Compound; Space group; System; Theory; Result
OSc2Ti; P6_3/mmc; (0001) plane strained biaxially by -1%; DFT-PBEsol; "electronic density of states near the Fermi level (within about 0.2 eV) 0.844 states/eV per atom; elastic strain energy 2.771 meV per atom; average in-plane stress (tensile positive) -2.722 GPa"
Li8Sn; I4/mmm; -; DFT-r2SCAN; electronic density of states near the Fermi level (within about 0.2 eV) 0.331 states/eV per atom
InSbSn; R3m; -; SOGGA; electronic density of states near the Fermi level (within about 0.2 eV) 0.419 states/eV per atom
AsBiLa2; P4/mmm; at 2 gigapascals; r2SCAN+rVV10; electronic density of states near the Fermi level (within about 0.2 eV) 0.071 states/eV per atom
Rb2CoF6; Fm-3m; -1.2% uniaxial strain along [001]; AM05; "electronic density of states near the Fermi level (within about 0.2 eV) 0.900 states/eV per atom; spin polarization near the Fermi level -100 %; largest local spin magnetic moment μ_spin 0.819 Bohr magnetons"
Ta5RuGe2; P-4m2; on the lattice of V5RuGe2; optB88-vdW; electronic density of states near the Fermi level (within about 0.2 eV) 0.322 states/eV per atom
CoNi4Pt5; P4/mmm; [110], [001] shear strain component = +3.6%; DFT-PBEsol; "electronic density of states near the Fermi level (within about 0.2 eV) 1.448 states/eV per atom; spin polarization near the Fermi level -41.73 %; largest local spin magnetic moment μ_spin 1.864 Bohr magnetons; elastic strain energy 7.261 meV per atom; σ_shear 4.951 GPa"
C4HfTaW2; C2/m; (001) plane strained biaxially by +1.6%; DFT-PBEsol; "electronic density of states near the Fermi level (within about 0.2 eV) 0.252 states/eV per atom; elastic strain energy 11.99 meV per atom; average in-plane stress (tensile positive) 11.24 GPa"
Sb3Te4; R-3m; at 1.5 gigapascals; rev-vdW-DF2; electronic density of states near the Fermi level (within about 0.2 eV) 0.498 states/eV per atom
CrNb8; I4/mmm; -; DFT-r2SCAN; electronic density of states near the Fermi level (within about 0.2 eV) 1.347 states/eV per atom
LuNiZn4; F-43m; same cell size and shape as LuRuZn4; HISS; electronic density of states near the Fermi level (within about 0.2 eV) 0.469 states/eV per atom
Hf2Rh3; I4/mmm; -; DFT-r2SCAN; electronic density of states near the Fermi level (within about 0.2 eV) 0.577 states/eV per atom
HfPbSe6Sr2; P4mm; -; DFT (LDA); electronic density of states near the Fermi level (within about 0.2 eV) 0.471 states/eV per atom
epsilon-NNb; -; optimized at 1.5 GPa from an initial P63/mmc cell; DFT-r2SCAN; electronic density of states near the Fermi level (within about 0.2 eV) 0.553 states/eV per atom
Ga4MnRu3; P4/mmm; -; rMS-RPBEl; "electronic density of states near the Fermi level (within about 0.2 eV) 0.672 states/eV per atom; spin polarization near the Fermi level -3.26 %; largest local spin magnetic moment μ_spin 2.854 Bohr magnetons"
TiNb4C4; I4/m; +1% uniaxial strain along [110]; DFT-HSE06; electronic density of states near the Fermi level (within about 0.2 eV) 0.362 states/eV per atom
AlNZr3; Cmcm; uniaxial strain ∥ [010]: +3%, transverse dimensions constant; r2SCAN-L; electronic density of states near the Fermi level (within about 0.2 eV) 0.587 states/eV per atom
Cr3Si; Pm-3n; (001) plane strained biaxially by +1%; DFT-PBEsol; "electronic density of states near the Fermi level (within about 0.2 eV) 0.704 states/eV per atom; elastic strain energy 3.433 meV per atom; average in-plane stress (tensile positive) 5.528 GPa"
CoHfSi2Zr; I-4m2; -; DFT (LDA); "electronic density of states near the Fermi level (within about 0.2 eV) 0.967 states/eV per atom; spin polarization near the Fermi level 18.60 %; isotropic shear modulus μ (Hill approximation) 33.71 GPa; VRH-averaged elastic modulus E 94.44 GPa; elastic constant C11 206.7 GPa; elastic constant C12 133.9 GPa"
AgSn2Se3; Immm; -; DFT-PBEsol; electronic density of states near the Fermi level (within about 0.2 eV) 0.342 states/eV per atom
NbPd2Pt5; I4/mmm; -; LAK; electronic density of states near the Fermi level (within about 0.2 eV) 0.879 states/eV per atom
AlCaGaPt2; P4/nmm; same cell size and shape as CaPt2AlSi; DFT-HSE06; electronic density of states near the Fermi level (within about 0.2 eV) 0.342 states/eV per atom
AlCo6Ga; P4/mmm; (110) plane strained biaxially by +1.5%, remaining dimensions unchanged; DFT-PBEsol; "electronic density of states near the Fermi level (within about 0.2 eV) 1.483 states/eV per atom; spin polarization near the Fermi level -74.85 %; largest local spin magnetic moment μ_spin 1.590 Bohr magnetons; average in-plane stress (tensile positive) 6.404 GPa"
Co3Ni7; C2/m; -; OFR2; "electronic density of states near the Fermi level (within about 0.2 eV) 1.157 states/eV per atom; spin polarization near the Fermi level -73.91 %; largest local spin magnetic moment μ_spin 1.754 Bohr magnetons"